First-principles data

Crystal, Space group, System, Method, Remark, Formation energy [eV per atom], measured
Ca2La2Zn2Al, R-3m, 2:2 superlattice, hybrid DFT (HSE06), -, -0.15, -
HfRuGe, P-6m2, -, MS-B86bl, -, -0.62, -
CdZr3, I4/mmm, -, LAK, doubtful: it includes the strain energy of another functional's geometry, 0.02, -
KAlO2, P63/mmc, -, DFT (r2SCAN), -, -2.65, KAlO2 (Pbca): formation enthalpy -1141 kJ/mol (298 K)
alpha-Ta2C, -, -, DFT-PBEsol, -, -0.67, formation enthalpy -51 kcal/mol (298 K)
ordered Hf0.5Ti0.5Pd3, P4/mmm, 1:1 superlattice, DFT (r2SCAN), -, -0.77, -
V2RuPt, Pmmm, 1:1 superlattice, DFT (r2SCAN), -, -0.39, -
PbMgSnSe3, P3m1, -, rMS-RPBEl, doubtful: it includes the strain energy of another functional's geometry, -0.63, -